Crystal & Space group & Functional & Result \\
\hline
CaMn$_{4}$P$_{12}$ & Im-3 & r2SCAN & Ca 3d contribution to N(E$_{F}$) in states per eV per Ca atom 0.031; Mn 3d contribution to N(E$_{F}$) in states per eV per Mn atom 0.79; P 3p contribution to N(E$_{F}$) in states per eV per P atom 0.10 \\
I$_{6}$Tl$_{5}$ & C2/m & r2SCAN+rVV10 & Tl 6s contribution to N(E$_{F}$) in states per eV per Tl atom 0.35; Tl 6p contribution to N(E$_{F}$) in states per eV per Tl atom 0.044; I 5p contribution to N(E$_{F}$) in states per eV per I atom 0.60 \\
In$_{3}$La$_{3}$Pd$_{2}$ & C2/m & r2SCAN & La 5d contribution to N(E$_{F}$) in states per eV per La atom 0.83; La 4f contribution to N(E$_{F}$) in states per eV per La atom 0.076; Pd 4d contribution to N(E$_{F}$) in states per eV per Pd atom 0.16; In 5s contribution to N(E$_{F}$) in states per eV per In atom 0.036; In 5p contribution to N(E$_{F}$) in states per eV per In atom 0.37 \\
AlGe$_{2}$Pd$_{8}$ & Immm & r2SCAN & Pd 4d contribution to N(E$_{F}$) in states per eV per Pd atom 0.21; Al 3p contribution to N(E$_{F}$) in states per eV per Al atom 0.26; Ge 4s contribution to N(E$_{F}$) in states per eV per Ge atom 0.061; Ge 4p contribution to N(E$_{F}$) in states per eV per Ge atom 0.32 \\
NiRh4CuIn2 & P4/mmm & r2SCAN & Ni 3d contribution to N(E$_{F}$) in states per eV per Ni atom 0.46; Rh 4d contribution to N(E$_{F}$) in states per eV per Rh atom 0.61; Cu 3d contribution to N(E$_{F}$) in states per eV per Cu atom 0.35; In 5s contribution to N(E$_{F}$) in states per eV per In atom 0.035; In 5p contribution to N(E$_{F}$) in states per eV per In atom 0.12 \\
HfNiCuAl & P-6m2 & r2SCAN & Hf 5d contribution to N(E$_{F}$) in states per eV per Hf atom 1.06; Ni 3d contribution to N(E$_{F}$) in states per eV per Ni atom 0.47; Cu 3d contribution to N(E$_{F}$) in states per eV per Cu atom 0.20; Al 3p contribution to N(E$_{F}$) in states per eV per Al atom 0.42 \\
Au$_{14}$GaZn & Cmmm & r2SCAN & Au 5d contribution to N(E$_{F}$) in states per eV per Au atom 0.11; Zn 3d contribution to N(E$_{F}$) in states per eV per Zn atom 0.004; Ga 4s contribution to N(E$_{F}$) in states per eV per Ga atom 0.14; Ga 4p contribution to N(E$_{F}$) in states per eV per Ga atom 0.54 \\
Ag$_{5}$Ba$_{6}$Mg & Cmmm & r2SCAN & Ba 5d contribution to N(E$_{F}$) in states per eV per Ba atom 1.36; Ag 4d contribution to N(E$_{F}$) in states per eV per Ag atom 0.041 \\
CaNi2Si3 & C2/m & r2SCAN & Ca 3d contribution to N(E$_{F}$) in states per eV per Ca atom 0.20; Ni 3d contribution to N(E$_{F}$) in states per eV per Ni atom 0.24; Si 3p contribution to N(E$_{F}$) in states per eV per Si atom 0.17 \\
C$_{20}$H$_{20}$F$_{6}$O$_{4}$PS$_{12}$ & P-1 & r2SCAN+rVV10 & C 2p contribution to N(E$_{F}$) in states per eV per C atom 0.093; H 1s contribution to N(E$_{F}$) in states per eV per H atom 0.002; P 3p contribution to N(E$_{F}$) in states per eV per P atom 0.00; O 2p contribution to N(E$_{F}$) in states per eV per O atom 0.004; S 3p contribution to N(E$_{F}$) in states per eV per S atom 0.29; F 2p contribution to N(E$_{F}$) in states per eV per F atom 0.00 \\
AlScTi & P6$_{3}$/mmc & r2SCAN & Sc 3d contribution to N(E$_{F}$) in states per eV per Sc atom 0.31; Ti 3d contribution to N(E$_{F}$) in states per eV per Ti atom 0.79; Al 3p contribution to N(E$_{F}$) in states per eV per Al atom 0.090 \\
AgNZr$_{3}$ & Pm-3m & r2SCAN & Zr 4d contribution to N(E$_{F}$) in states per eV per Zr atom 0.73; Ag 4d contribution to N(E$_{F}$) in states per eV per Ag atom 0.10; N 2p contribution to N(E$_{F}$) in states per eV per N atom 0.045 \\
La3Au3Si2 & Cmcm & r2SCAN & La 5d contribution to N(E$_{F}$) in states per eV per La atom 0.66; La 4f contribution to N(E$_{F}$) in states per eV per La atom 0.079; Au 5d contribution to N(E$_{F}$) in states per eV per Au atom 0.061; Si 3p contribution to N(E$_{F}$) in states per eV per Si atom 0.34 \\
B$_{4}$CeCr & Pbam & r2SCAN & Ce 5d contribution to N(E$_{F}$) in states per eV per Ce atom 0.41; Ce 4f contribution to N(E$_{F}$) in states per eV per Ce atom 1.84; Cr 3d contribution to N(E$_{F}$) in states per eV per Cr atom 1.02; B 2p contribution to N(E$_{F}$) in states per eV per B atom 0.097 \\
Al$_{3}$CoCu$_{2}$ & P4/mmm & r2SCAN & Co 3d contribution to N(E$_{F}$) in states per eV per Co atom 0.21; Cu 3d contribution to N(E$_{F}$) in states per eV per Cu atom 0.044; Al 3p contribution to N(E$_{F}$) in states per eV per Al atom 0.15 \\
Ga$_{7}$Mg$_{3}$Rh$_{2}$ & C2/c & r2SCAN & Rh 4d contribution to N(E$_{F}$) in states per eV per Rh atom 0.38; Ga 4s contribution to N(E$_{F}$) in states per eV per Ga atom 0.055; Ga 4p contribution to N(E$_{F}$) in states per eV per Ga atom 0.29 \\
Fe2CoNi3 & Cmmm & r2SCAN & Fe 3d contribution to N(E$_{F}$) in states per eV per Fe atom 0.48; Co 3d contribution to N(E$_{F}$) in states per eV per Co atom 0.45; Ni 3d contribution to N(E$_{F}$) in states per eV per Ni atom 0.33 \\
NPtTa$_{3}$ & Cmcm & r2SCAN & Ta 5d contribution to N(E$_{F}$) in states per eV per Ta atom 0.69; Pt 5d contribution to N(E$_{F}$) in states per eV per Pt atom 0.36; N 2p contribution to N(E$_{F}$) in states per eV per N atom 0.051 \\
Ag$_{2}$Ga$_{5}$Mg$_{4}$ & P2/m & r2SCAN & Ag 4d contribution to N(E$_{F}$) in states per eV per Ag atom 0.037; Ga 4s contribution to N(E$_{F}$) in states per eV per Ga atom 0.10; Ga 4p contribution to N(E$_{F}$) in states per eV per Ga atom 0.39 \\
AsMnTe$_{4}$ & P2/m & r2SCAN+rVV10 & Mn 3d contribution to N(E$_{F}$) in states per eV per Mn atom 0.26; As 4s contribution to N(E$_{F}$) in states per eV per As atom 0.14; As 4p contribution to N(E$_{F}$) in states per eV per As atom 0.10; Te 5s contribution to N(E$_{F}$) in states per eV per Te atom 0.010; Te 5p contribution to N(E$_{F}$) in states per eV per Te atom 0.64 \\
AlMn$_{2}$Ta & P4/mmm & r2SCAN & Mn 3d contribution to N(E$_{F}$) in states per eV per Mn atom 0.42; Ta 5d contribution to N(E$_{F}$) in states per eV per Ta atom 0.42; Al 3p contribution to N(E$_{F}$) in states per eV per Al atom 0.16 \\
Al$_{9}$CaNi$_{2}$ & I4$_{1}$/amd & r2SCAN & Ca 3d contribution to N(E$_{F}$) in states per eV per Ca atom 0.27; Ni 3d contribution to N(E$_{F}$) in states per eV per Ni atom 0.30; Al 3p contribution to N(E$_{F}$) in states per eV per Al atom 0.19 \\
Pu3Au4Al2 & C2/m & r2SCAN & Pu 6d contribution to N(E$_{F}$) in states per eV per Pu atom 0.49; Pu 5f contribution to N(E$_{F}$) in states per eV per Pu atom 1.35; Au 5d contribution to N(E$_{F}$) in states per eV per Au atom 0.061; Al 3p contribution to N(E$_{F}$) in states per eV per Al atom 0.51 \\
Pd$_{2}$RhSn & P4/mmm & r2SCAN & Pd 4d contribution to N(E$_{F}$) in states per eV per Pd atom 0.90; Rh 4d contribution to N(E$_{F}$) in states per eV per Rh atom 1.68; Sn 5s contribution to N(E$_{F}$) in states per eV per Sn atom 0.16; Sn 5p contribution to N(E$_{F}$) in states per eV per Sn atom 0.19 \\